Within BEEF-vdW, monoclinic SnGe3Si9C (space group Cm) is found to have a density of states within about 0.4 eV of the Fermi level of 0.071 states/eV per atom. A neutral vacancy on the platinum sublattice (site 1 of 4) in tetragonal intermetallic Pt9CuZn2 (space group P4/mmm) (48-atom cell, μi = μi(pure element)) was studied in r2SCAN+SOC (remark: doubtful: it includes the strain energy of another functional's geometry), where its defect formation energy equals 1.50 eV. The (110) surface of Ti2Ru5Al3 (space group P2/m) (8.3 Å film) was studied in DFT (r2SCAN), where its surface energy equals 2.91 J/m2. A selenium substitutional on nitrogen in rhombohedral Zr6NO (space group R-3) (1 of 4 replaced) was studied in hybrid DFT (HSE06), where its substitution energy equals 2.26 eV. Within hybrid DFT (HSE06), a bromine substitutional on tellurium (site 2 of 3) in monoclinic Mg2Cd3Se2Te3 (space group Cm) (1 of 9 replaced) is found to have a calculated widest gap near the Fermi level of 1.753 eV and a calculated gap between filled and empty levels of 0.000 eV. Within r2SCAN+D3(BJ), a neutral Ca interstitial in CaIn2Bi (space group P4/mmm) (32-atom cell, from the pure elements) (remark: doubtful) is found to have a defect formation energy of 0.34 eV. MgLaPd2Ge2 (space group P-3m1) was studied in optB86b-vdW (remark: doubtful: it includes the strain energy of another functional's geometry), where its energy of formation equals -0.80 eV/atom. Within DFT-PBEsol, a neutral cobalt-on-manganese antisite (next to 8 Mn) in rhombohedral intermetallic Mn4Co3 (space group R-3) (periodic cell with 28 atoms) (remark: doubtful) is found to have a density of states within about 0.4 eV of the Fermi level of 0.850 states/eV per atom, a spin polarisation near the Fermi level of 67.06 %, a net spin moment of the cell of 53.76 μB and a largest spin moment on one atom of 2.728 μB. Within DFT-PBEsol, a neutral vacancy on the aluminum sublattice (next to 6 Al and 6 Nb) in trigonal niobium tungsten aluminum carbide Nb3WAl2C2 (space group P3m1) (32-atom cell, μi = μi(pure element)) is found to have a defect formation energy of 3.30 eV. tetragonal intermetallic Ir4PtAl5 (space group P4/mmm) was studied in DFT-PBEsol, where its density of states within about 0.4 eV of the Fermi level equals 0.217 states/eV per atom. Within DFT (LDA), Cu substituting for Pd (next to 3 Co and 9 Pd) in Co2PdNi (space group P3m1) (25% Cu) (remark: doubtful: the average over energy may be far from the value at the Fermi level itself, and can even change the other way) is found to have a density of states within about 0.4 eV of the Fermi level of 1.124 states/eV per atom. Ta2NbW13 (space group Amm2) was studied in DFT (r2SCAN), where its density equals 18.13 g/cm³, its mean distance to the nearest neighbour equals 2.751 Å, its lattice constant a equals 6.382 Å, its lattice constant b equals 9.035 Å, its lattice constant c equals 9.036 Å and its mean distance from Ta to its 8 nearest neighbours equals 2.784 Å. Within LAK, a neutral vacancy on the niobium sublattice (next to 4 Cr and 4 Nb) in cubic intermetallic Nb3Cr (space group Fm-3m) (in the niobium-rich limit, using a cell of 32 atoms) (remark: doubtful: it includes the strain energy of another functional's geometry) is found to have a defect formation energy of 2.16 eV. the rhombohedral Ca4N2BrI (11-20) surface (space group R-3m) (7.4 Å thick) was studied in HISS+SOC, where its calculated smallest direct gap equals 2.313 eV. Within DFT-PBEsol, Sb substituting for W in NbW3CN3 (space group P-6m2) (1 in 9) is found to have a substitution energy of 4.54 eV. Within PBEsol+U, tetragonal magnesium vanadium oxide Mg4VO5 (space group I4/m) (remark: not the ground state) is found to have a largest spin moment on one atom of 2.664 μB.